{"compound": "α-Al₂O₃", "system": "substitutional Ga on the Al site neighboring substitutional Ca on the Al site, charge 0, spin 1/2, about C1 symmetry, nucleus: O with 3 Al at 1.87 to 2.00 Å, with the most spin", "method": "r²SCAN on HSE06 geometries", "remark": "in a test radical the isotropic part was over 25% off the all-electron value", "isotropic ¹⁷O HFCC [MHz]": -77.1, "A_dip(¹⁷O) (A∥ = A_iso + 2A_dip) [MHz]": -80.9}
{"compound": "amorphous indium gallium zinc oxide with an atomic ratio of In:Ga:Zn = 1:3:6", "system": "Zn atom (with a share of the trapped electrons; neighbours O at 2.02, 2.03 and 2.05 Å; nearest metal Zn at 2.43 Å; 2.4 Å from the defect) at an O vacancy (charge 0; the missing O was bonded to 1 Ga and 3 Zn; nearest metals Zn at 1.5 Å, Ga at 2.2 Å, Zn at 2.4 Å, Zn at 2.6 Å and Ga at 3.1 Å)", "method": "r²SCAN", "remark": "such values missed their lab check; a learned potential made the glass; it may ionize in a larger cell", "C_Q(⁶⁷Zn) [MHz]": 17.4, "asymmetry parameter of the nuclear quadrupole interaction": 0.79}
{"compound": "2D α-In₂Se₃-like AlInSSe₂ with the bottom-to-top atomic sequence Se-Al-S-In-Se", "system": "relaxed from a polar start, tetrahedral metal below and octahedral metal above", "method": "HSE06 on r²SCAN+rVV10 geometries", "remark": "not checked against measurements", "Ev(Γ) vs. top-surface vacuum level [eV]": -6.719, "E_CBM(Γ) − E_vac (top side) [eV]": -4.773}
{"compound": "amorphous oxide of In and Ga in the atomic ratio 2:1", "system": "O atom (bonded to 3 In and 1 Ga; 2.58 Å from the defect) at an O vacancy holding two H (charge +2; as one H on metal and a hydroxyl; the missing O was bonded to 2 In and 1 Ga; nearest metals Ga at 1.9 Å, In at 2.2 Å, In at 2.2 Å, In at 3.4 Å and In at 3.7 Å)", "method": "LAK on r²SCAN geometries", "remark": "such values missed their lab check; a learned potential made the glass", "C_Q(¹⁷O) [MHz]": -2.14}
{"compound": "TiSi₂(001) (Strukturbericht C54, clean surface)", "system": "C atom (in CH3AlCl2; bonded to 3 H and Al, and to Ti of the surface) of reacted AlMeCl2 (inserted into a surface bond), coverage = 0.64/nm2", "method": "PBEsol ΔSCF on r²SCAN+rVV10 geometries", "remark": "not checked against measurements; the thin slab distorts; the surface is metastable, as it has a lower form; other products may be lower", "core-level C 1s binding-energy shift (relative to C bonded to 3 H and Al in gaseous AlMeCl2, after adding the adsorbate-free surface's work function) [eV]": -2.52}
{"compound": "hydroxyl-covered hexagonal La₂O₃(0001) bearing 10.0 OH groups per square nanometer", "system": "C atom (in C5H7O2; bonded to O and 2 C; one of 2 alike) of reacted acetylacetone (enol) (split into C5H7O2 (on La) and H (on O)), coverage = 0.83/nm2", "method": "PBEsol ΔSCF on r²SCAN+rVV10 geometries", "remark": "not checked against measurements; one of several forms of this termination; the surface is metastable, as it has a lower form; other products may be lower; a little less sure, as it converged slowly", "core-level C 1s binding-energy shift relative to C bonded to O and 2 C in gaseous Hacac, C-O 1.25 Å, C-C 1.43 to 1.50 Å [eV]": -2.02}
{"compound": "β-Si₃N₄", "space_group": "P6₃/m, hexagonal", "system": "N vacancy defect neighboring substitutional P on the Si site, N sublattice position coordinated by 3 Si atoms, mean separation 1.74 Å, total spin magnetization 0 μB (charge state 0), 1 μB (charge state -1)", "method": "r²SCAN", "remark": "one charge is never the lowest (negative U); such energies were too low in their lab check", "vertical emission energy for radiative electron capture at charge state 0 [eV]": 0.45, "vertical electron photoionization energy of the defect in charge state -1 [eV]": 2.53, "vertical optical emission energy, defect to valence band, charge -1 before capture [eV]": 2.46, "vertical photoionisation energy for hole release from charge state 0 [eV]": 4.54}
{"compound": "amorphous indium gallium zinc oxide with an atomic ratio of In:Ga:Zn = 2:1:1", "system": "In atom (bonded to 6 O; 3.21 Å from the defect) at an O vacancy holding two H (charge +2; as one H on metal and a hydroxyl; the missing O was bonded to 1 In, 2 Ga and 1 Zn; nearest metals Ga at 1.7 Å, Zn at 2.0 Å, In at 2.2 Å, Ga at 2.9 Å and In at 3.8 Å)", "method": "HSE06 on r²SCAN geometries", "remark": "such values missed their lab check, which had only other elements; a learned potential made the glass", "¹¹⁵In quadrupole coupling C_Q (eQV_zz/h) [MHz]": 101}
{"compound": "α-cristobalite SiO2(101) with 4.9 single silanols per nm²", "system": "etch step (*O)3Si(NH2) + HCl(g) → (*O)3SiCl + NH3(g) (HCl replacing NH2), 1.63 nm² cell", "method": "r²SCAN+rVV10", "remark": "a proton is already shared or passed in the adsorbed state", "ZPE correction to the reactant adsorption energy [eV]": 0.16}
{"compound": "HfO2", "system": "recoiling Hf atom, monoclinic baddeleyite structure, axes a < b < c, β = 99°, bonded to 7 O, 192-atom cell at 0 K, kicked along [-0.66 0.46 -1], 10° from pointing at a bonded neighbour, on a line that passes 0.4 Å from the O atom 2.2 Å ahead, one trajectory after a recoil of 61.6 eV", "method": "r²SCAN molecular dynamics", "time of maximum potential energy [fs]": 129.7, "PKA displacement magnitude Δr at maximum E_pot [Å]": 4.40, "Hf–Hf distance of closest approach in the simulation cell [Å]": 2.09, "d_min(Hf–O) reached in the cell [Å]": 1.54, "O–O distance of closest approach in the simulation cell [Å]": 1.73}
{"compound": "SiH₃N(C(CH₃)(NCH(CH₃)₂))(CH(CH₃)₂)* → SiH₂N(C(CH₃)(NCH(CH₃)₂))(CH(CH₃)₂)* + H* on Si-terminated NiSi₂(111)", "method": "harmonic transition-state theory on rev-vdW-DF2", "remark": "this method missed its lab check on barriers; a lower, chelated state may have been missed", "lg(k_fwd/s⁻¹) at 200 °C": 3.3, "lg(k_fwd/s⁻¹) at 300 °C": 4.5, "lg(k_fwd/s⁻¹) at 400 °C": 5.4}
{"compound": "water-induced splitting of the B(OH)₂-OSi(OH)₃ cluster (borosilicate glass model) at its B-O linkage in aqueous medium", "system": "no added explicit water, 1 mol L⁻¹ etchant, direct reaction path bypassing any adduct", "method": "ωB97M-V/SMD//B3LYP-D4", "remark": "this method missed its lab check", "ΔG‡ component at 25 °C from the electronic energy in vacuum [kJ mol⁻¹]": 135.9, "solvation part of ΔG_act (continuum model, T = 25 °C) [kJ mol⁻¹]": -33.2, "zero-point correction to the Gibbs free energy barrier at 25 °C [kJ mol⁻¹]": 9.0, "thermal enthalpy part of the Gibbs energy barrier at 25 °C [kJ mol⁻¹]": -5.0, "−TΔS‡ at 25 °C [kJ mol⁻¹]": 33.6}
{"compound": "tetragonal (P42/nmc) HfO₂ co-doped with 3.12 at.% Mg and 6.25 at.% Ta (cation basis)", "system": "zero stress, one Hf₂₉Ta₂MgO₆₄ special quasirandom structure (SQS)", "method": "r²SCAN+rVV10", "remark": "not checked against measurements; the tetragonal cell is distorted, and is tetragonal only on average; the cell is held, and may deform if free", "direction-averaged optical permittivity": 4.76}
{"compound": "Ge(110), with one H on each top Ge atom", "system": "etch step (*Ge)(*GeH)2Ge• + CHF3(g) → (*Ge)(*GeH)2GeF + CHF2(g) (the dangling bond taking F from CHF3), 1.36 nm² cell", "method": "transition-state theory on HSE06-D3(BJ)//r²SCAN+rVV10 with a ωB97M-V cluster correction", "remark": "r2SCAN+rVV10 missed its lab check on barriers; semilocal DFT tends to lower or remove radicals' barriers", "common logarithm of the rate in s⁻¹ per empty site for crossing the barrier from the gas at 1 Torr and 25 °C": -25.5, "common logarithm of the rate in s⁻¹ per empty site for crossing the barrier from the gas at 1 Torr and 250 °C": -13.2, "common logarithm of the rate in s⁻¹ per empty site for crossing the barrier from the gas at 1 Torr and 600 °C": -6.4, "base-10 logarithm of the first-order rate constant in s⁻¹ for reaction of the adsorbed reactant at 25 °C": -16.9}
{"compound": "Te diffusion along the Σ5 (310)[001] symmetric tilt grain boundary in fcc Rh", "method": "RPBE", "remark": "the same calculation in r2SCAN missed its lab check", "segregation energy from the energetically most favorable site in bulk rhodium (negative if exothermic) [eV]": -0.96}
{"compound": "HfZrO4", "space_group": "Pc", "system": "C on O's site, polar orthorhombic phase, Hf and Zr in alternate (001) planes, charge +3, at a 4-fold site of O, C1 symmetry, local vibrational mode: the highest of 2", "method": "r²SCAN", "remark": "its lab check passed, but had no case like this", "harmonic frequency [cm⁻¹]": 1052, "harmonic vibrational wavenumber after ¹²C → ¹³C isotopic substitution of the defect's C [cm⁻¹]": 1027}
{"compound": "cubic GaP", "system": "P vacancy defect neighboring a Ga vacancy defect, charge 0, atom: Ga with 3 P at 2.29 to 2.31 Å, 2.9 Å from the defect", "method": "HSE06 ΔSCF on r²SCAN geometries", "remark": "such values missed their lab check, which had only other elements; one k-point can split like atoms by about 0.3 eV", "Ga 2p core-level shift (CLS) referenced to the ideal bulk crystal [eV]": 0.81}
{"compound": "indium- and yttrium-codoped wurtzite AlN, with 16.7% and 16.7% of cation sites occupied, respectively", "system": "zero stress, one Al₃₂In₈Y₈N₄₈ SQS supercell, best unconstrained minimum-energy path found for switching 48 f.u.", "method": "HSE06 on r²SCAN+rVV10 geometries", "calculated VBM–CBM gap (at the transition state) [eV]": 3.3}
{"compound": "a single Co adatom on two layers of pseudomorphic Al on Ru(0001)", "method": "r²SCAN+rVV10", "remark": "this method missed its lab check on metal adatoms; the adatom is metastable, as it's lower once it enters or rearranges the surface; the added element's arrangement is assumed", "adatom binding energy relative to the free atom (negative = bound) [eV]": -2.886}
{"compound": "substitutional Zr at the Co site 2.1 Å below the Al/Co-terminated CoAl(110) surface", "method": "RPBE on rescaled rev-vdW-DF2 geometries", "remark": "the same calculation in rev-vdW-DF2 missed its lab check on pure metals", "E_sub (Zr from Zr(s), Co to FM Co(s)) [eV]": 1.18, "impurity segregation energy, E(this site) − E(same site type 4.1 Å deep) [eV]": -1.39}
{"compound": "decomposition of surface-bound Al(C₂H₅)F to surface-bound AlF and C₂H₅ on aluminum-terminated Ni₂Al₃(101̄1)", "method": "RPBE//rev-vdW-DF2", "remark": "the barrier may be too low, as DFT didn't follow the whole path", "forward activation barrier from the adsorbed reactant [eV]": 0.52}
{"compound": "amorphous indium gallium zinc oxide with an atomic ratio of In:Ga:Zn = 10:1:1", "system": "In atom (neighbours O at 2.10, 2.15, 2.20, 2.25 and 2.63 Å; H at 1.98 Å; nearest metal Zn at 3.07 Å; 1.98 Å from the defect) at an O vacancy holding one H (charge 0; as H on metal; the missing O was bonded to 4 In; nearest metals In at 1.9 Å, In at 2.0 Å, In at 2.5 Å, In at 2.9 Å and In at 4.1 Å)", "method": "HSE06 on r²SCAN geometries", "remark": "a learned potential made the glass; it may ionize in a larger cell; this form is never the stable one in HSE06", "s-orbital spin population in the atom's PAW sphere [electrons]": 0.024, "p-electron spin moment of the atom within its PAW sphere [electrons]": 0.018, "d contribution to the atomic spin moment inside the PAW sphere [electrons]": 0.011}
{"compound": "oxygen vacancy in 3:1:2 amorphous In-Al-Zn oxide (In:Al:Zn cation ratio)", "system": "per-site values, averaged", "method": "HSE06 + transition-state theory with r²SCAN prefactors", "remark": "a learned potential made the glass; not checked against measurements; leaves out hops that are too fast for the theory, which lowers the mean", "log10(k/s⁻¹) for the lowest-barrier vacancy jump at 400 °C, q = +2": 8.0}
{"compound": "amorphous indium gallium zinc oxide with an atomic ratio of In:Ga:Zn = 4:1:1", "system": "O atom (bonded to 2 In and 1 Zn; to 3 In and 1 Zn without the defect; 1.77 Å from the defect) at interstitial H (charge +1; as a hydroxyl; nearest metals Ga at 2.7 Å, In at 2.7 Å, In at 2.8 Å, In at 2.9 Å and In at 3.0 Å)", "method": "r²SCAN", "remark": "such values missed their lab check; a learned potential made the glass; includes a lasting rearrangement of the glass", "C_Q(¹⁷O) [MHz]": 3.04, "asymmetry parameter of the nuclear quadrupole interaction": 0.51}